formula & case & functional & remark & result \\
\hline
(111)-oriented Si with 100% of its top-layer atoms carrying one OH apiece & etch step (*Si)3Si(OH) + HCl(g) → (*Si)3SiCl + H2O(g) (HCl replacing OH), 1.15 nm² cell & r2SCAN+rVV10 & this method missed its lab check on barriers; a higher saddle may lie on the way; a lower path may exist; the saddle covers only a later part of the step; the saddle covers only part of the step & reverse barrier (from the adsorbed products) 0.48 eV \\
chlorinated α-Al2O3(0001), with 5.1 terminal Cl and 5.1 bridging OH per nm² & etch step *AlCl + *OH + HCl(g) → *AlCl-Cl + H2O(g) (HCl turning OH into H2O), 1.37 nm² cell & HSE06-D3(BJ)//r2SCAN+rVV10 & not checked against measurements; the product is barely a minimum & reverse barrier (from the adsorbed products) 0.02 eV \\
low-cristobalite SiO2(101) carrying 4.9 single silanol (≡Si–OH) sites per nm² & etch step (*O)SnF3 + HF(g) + H2O(g) → *OH + H2O(g) + SnF4(g) (HF breaking the last Sn-O back bond, with H2O as the proton's relay; once the site has reacted with 2 HF; Sn in place of the reacting Si atom; the site also has a dative bond to *OH), 1.63 nm² cell & RPBE//r2SCAN+rVV10 & r2SCAN+rVV10 missed its lab check on barriers; a barrierless path may exist; a higher saddle may lie on the way; other bonds change too; the saddle covers only a later part of the step; the saddle covers only part of the step & reverse barrier (from the adsorbed products) 0.55 eV \\
V_O near the a-Al2O3/a-InGa3Zn2O8 interface & 6.7 Å into the amorphous InGa3Zn2O8 from interface 2, total charge +2, reaction: H in the O vacancy + H on a nearby anion → the vacancy + H2 & r2SCAN & one path at one site in one model; not checked against measurements & reverse barrier 0.13 eV \\
chlorine-passivated Si0.5Ge0.5(100)-2×1 surface with a single Cl bonded to every dimer atom & etch step (*Si)GeCl3 → *SiCl + GeCl2(g) (GeCl2 leaving; once the site has reacted with 2 HCl), at the Ge that starts bonded to Cl at 2.15, Cl at 2.16, Cl at 2.16 and Si at 2.45 Å, whose 2.16 Å bond breaks, whose 2.45 Å bond breaks, 1.22 nm² cell & rev-vdW-DF2//r2SCAN+rVV10 & r2SCAN+rVV10 missed its lab check on barriers; includes the strain of a crowded layer; may include the relief of strain in an etched pit; one random arrangement of the alloy & reverse barrier (from the adsorbed products) 1.00 eV \\
near-interface O vacancy in HfSiO4/Si(001) & 0.4 Å into the amorphous HfSiO4 from interface 1, the upper (001) face of Si against HfSiO4, total charge +1, reaction: H in the O vacancy → the vacancy + H on a nearby anion & HSE06 & one path at one site in one model; the products have a lower arrangement; not checked against measurements & reverse barrier 0.41 eV; reaction energy (final less initial state) 1.48 eV \\
bare MgO(100) & etch step Br2(g) → Br (on 1 Mg) + Br (on 1 O) (Br2 breaking its Br-Br bond), 1.41 nm² cell & HSE06-D3(BJ)//r2SCAN+rVV10 & not checked against measurements; the product is barely a minimum & reverse barrier 0.08 eV \\
bare Ge(100), with buckled dimers (p(2×2)) & etch step (*Ge)2(*GeCl)GeCl → (*Ge)2GeCl2 + *Ge (Cl moving from its neighbour; once the site has reacted with 1 Cl2), 1.28 nm² cell & HSE06-D3(BJ)//r2SCAN+rVV10 & r2SCAN+rVV10 missed its lab check on barriers; other bonds change too; the product isn't quite the equation's & reverse barrier 1.19 eV \\
an O vacancy near the interface of amorphous Al2O3 on amorphous SiO2 & 2.1 Å into the amorphous Al2O3 from interface 1, total charge +1, reaction: H in the O vacancy → the vacancy + H on a nearby anion & HISS & one path at one site in one model; the products have a lower arrangement; not checked against measurements & reverse barrier 0.51 eV; reaction energy (final less initial state) 2.74 eV \\
regular Ge-O bond near the interface of GeO2 on Ge(001) & 1.4 Å into the amorphous GeO2 from interface 1, total charge 0, reaction: Ge-O + HF → Ge-F + H-O & HISS & one path at one site in one model; may include a change elsewhere in the stack; not checked against measurements & reverse barrier 0.72 eV \\
Si DB (SiO2≡Si•) near the SiO2/strained Si0.75Ge0.25(110) interface (Si0.75Ge0.25 lattice-matched to Si) & 1.4 Å into the amorphous SiO2 from interface 1, total charge -1, reaction: Si-H + H in a bond of the channel → bare Si + H2 & HSE06 & one path at one site in one model; the bonds that change differ from those named; the products have a lower arrangement; this method missed its lab check & reverse barrier 0.67 eV; reaction energy (final less initial state) 1.49 eV \\
aminated monoclinic HfO2(001) surface carrying 3.8 μ-NH2 and 3.8 μ-OH groups per nm² & etch step *Hf + *OH + HF(g) + NH3(g) → *Hf-F + H2O(g) + NH3(g) (HF turning OH into H2O, with NH3 as the proton's relay), 1.06 nm² cell & rev-vdW-DF2//r2SCAN+rVV10 & not checked against measurements; other bonds change too; the barrier may be largely the molecule's release from another site; the surface is metastable, as it has a lower form & reverse barrier (from the adsorbed products) 0.49 eV; overall barrier (largest rise from any state to a later one, desorption included) 1.33 eV \\
V_O near the a-SiO2/a-InGaZnO4 interface & 5.9 Å into the amorphous SiO2 from interface 2, total charge 0, reaction: Si-Si + HF → Si-F + H-Si & r2SCAN & one path at one site in one model; may include a change elsewhere in the stack; not checked against measurements & reverse barrier 2.06 eV \\
a regular In-O bond near the interface of amorphous Al2O3 on bixbyite In2O3(001) & 0.6 Å into the bixbyite In2O3 from interface 2, total charge 0, reaction: In-O + H2O → In-OH + H-O & r2SCAN & one path at one site in one model; not checked against measurements & reverse barrier 0.27 eV \\
clean Cu2O(111) & ligand transfer O* + SOCl2 → O-SOCl* + Cl*, which hands Cl to a top Cu atom (originally bonded to 1 O), 1.24 nm² cell & r2SCAN+rVV10 & not checked against measurements; a higher saddle may lie on the way; a lower path may exist; the path was followed in a higher electronic state; the saddle covers only a later part of the step; the saddle covers only part of the step; the saddle may be that of another motion & reverse barrier 1.03 eV \\
stepped H-terminated 4H-SiC(0001) surface with bilayer-high steps & reaction H* + H* → H2(g) (recombinative desorption) at two neighbouring atoms of a step's edge (C-H and C-H), 2.62 nm² cell & HSE06-D3(BJ)//r2SCAN+rVV10 & r2SCAN+rVV10 missed its lab check on barriers; a higher saddle may lie on the way; a spin crossing wasn't calculated; its electronic state is in doubt; the saddle covers only part of the step & reverse barrier (from the adsorbed products) 0.39 eV \\
a Si dangling bond (backed by two Si and one O) near the interface of HfO2 on Si(001) & 0.4 Å into the Si from interface 1, the upper (001) face of Si against HfO2, total charge +1, reaction: Si-H + H on an anion → bare Si + H2 & HISS & one path at one site in one model; the end was held apart, and is no minimum; a doubtful saddle; no saddle lies above both ends; more than one step, with one saddle converged; the same calculation in HSE06 missed its lab check & reverse barrier 0.00 eV \\
Si dangling bond (backed by two Si and one O) near the interface of SiO2 on Si(001) (model 3) & 0.7 Å into the Si from interface 2, total charge 0, reaction: Si• + H2O → Si-OH + H & HSE06 & one path at one site in one model; the released atom ends up bonded, not free; an end point may not be fully relaxed; more than one step, with one saddle converged; the path dips below its end; not checked against measurements & reverse barrier 0.89 eV \\
Si2N• center near the Si4O5N2/Si(001) interface & 4.6 Å into the amorphous Si4O5N2 from interface 2, total charge 0, reaction: N• + H2 → N-H + H & r2SCAN & one path at one site in one model; not checked against measurements & reverse barrier 0.59 eV \\
Ga3≡N• dangling bond near the Si3N4/polar GaN interfaces & 0.9 Å into the GaN from interface 2, the N face, (000-1), of GaN against Si3N4, total charge 0, reaction: N• + H2 → N-H + H & HSE06 & one path at one site in one model; the released atom ends up bonded, not free; not checked against measurements & reverse barrier 1.19 eV \\
defect-free O site near the all-amorphous interface of Al2O3 on InGaZn4O7 & 1.9 Å into the amorphous Al2O3 from interface 1, total charge +1, reaction: O-H → H on another O, sought towards the channel's middle & r2SCAN & one path at one site in one model; the products have a lower arrangement; not checked against measurements & reverse barrier 0.68 eV; reaction energy (final less initial state) 0.89 eV \\
•Ga≡As3 defect near the HfO2/GaAs(110) interface & 1.0 Å into the GaAs from interface 1, the upper (110) face of GaAs against HfO2, total charge 0, reaction: Ga• + H2 → Ga-H + H & LC-ωPBE & one path at one site in one model; the H2 is bound to the site; the released atom ends up bonded, not free; an end point may not be fully relaxed; the products have a lower arrangement; not checked against measurements & reverse barrier 0.53 eV; reaction energy (final less initial state) 0.22 eV \\
V_O near the a-Al2O3/a-InGaZnO4 interface & 1.5 Å into the amorphous InGaZnO4 from interface 1, total charge +2, reaction: H in the O vacancy + H on a nearby anion → the vacancy + H2 & r2SCAN & one path at one site in one model; the products have a lower arrangement; not checked against measurements & reverse barrier 0.14 eV; reaction energy (final less initial state) 1.19 eV \\
V_O near the a-HfO2/a-InGaZn4O7 interface & 0.8 Å into the amorphous HfO2 from interface 2, total charge +2, reaction: H in the O vacancy + H on a nearby anion → the vacancy + H2 & HSE06 & one path at one site in one model; the products have a lower arrangement; not checked against measurements & reverse barrier 0.10 eV \\
O vacancy near the interface of an amorphous SiO2 layer on a MoS2 monolayer & 2.5 Å into the amorphous SiO2 from interface 1, total charge 0, reaction: Si-Si + H2O → Si-OH + H-Si & HSE06+D3(BJ) & one path at one site in one model; not checked against measurements & reverse barrier 3.31 eV \\
Ga dangling bond (two As and one O neighbours) near the interface of Al2O3 on Ga-terminated GaAs(001) & 0.8 Å into the GaAs from interface 1, the upper cation-terminated (001) face of GaAs against Al2O3, total charge 0, reaction: Ga-H + HF → Ga-F + H2 & HSE06 & one path at one site in one model; a doubtful saddle; no saddle lies above both ends; the products have a lower arrangement; not checked against measurements & reverse barrier 1.22 eV \\
a Si dangling bond (backed by two O and one Ge) near the interface of SiO2 on Ge(001) & 1.1 Å into the amorphous SiO2 from interface 2, total charge +1, reaction: Si-H + H on an anion → bare Si + H2 & r2SCAN & one path at one site in one model; the bonds that change differ from those named; the same calculation in HSE06 missed its lab check & reverse barrier 1.24 eV \\
an N vacancy near the interface of Si3N4 on Si(001) & 2.1 Å into the amorphous Si3N4 from interface 1, total charge +2, reaction: H in the N vacancy → the vacancy + H on a nearby anion & HSE06 & one path at one site in one model; more than one step, with one saddle converged; the products have a lower arrangement; not checked against measurements & reverse barrier 0.90 eV \\
fluorinated wurtzite ZnO(10-10), with 11.9 F per nm² & ligand transfer F* + Si(CH3)3(NMe2) → NMe2* + SiF(CH3)3, which hands NMe2 to a top Zn atom (originally bonded to 4 F and 1 O), 1.34 nm² cell & RPBE//r2SCAN+rVV10 & r2SCAN+rVV10 missed its lab check on barriers; a higher saddle may lie on the way; a spin crossing wasn't calculated; its electronic state is in doubt; the barrier may be largely the molecule's release from another site; the path was followed in a higher electronic state; the surface is metastable, as it has a lower form & reverse barrier (from the adsorbed products) 0.84 eV \\
Si dangling bond back-bonded to three C atoms near the interface of SiO2 on the polar faces of 4H-SiC (model 3) & 0.6 Å into the 4H-SiC from interface 1, the Si face, (0001), of 4H-SiC against SiO2, total charge 0, reaction: Si• + H2 → Si-H + H & RPBE & one path at one site in one model; the released atom ends up bonded, not free; the same calculation in HSE06 missed its lab check & reverse barrier 1.85 eV \\
GaAs(110), with one OH on each top Ga and one H on each top As & etch step *Ga + *OH + HBr(g) → *Ga-Br + H2O(g) (HBr turning OH into H2O), 1.35 nm² cell & rev-vdW-DF2//r2SCAN+rVV10 & not checked against measurements; a higher saddle may lie on the way; the saddle covers only a later part of the step; the saddle covers only part of the step; the surface is metastable, as it has a lower form & reverse barrier (from the adsorbed products) 0.51 eV \\
V_O near the a-HfO2/a-In2O3 interface & 0.5 Å into the amorphous In2O3 from interface 2, total charge 0, reaction: the O vacancy + H2 → 2 H on its cations & RPBE & one path at one site in one model; not checked against measurements & reverse barrier 0.25 eV \\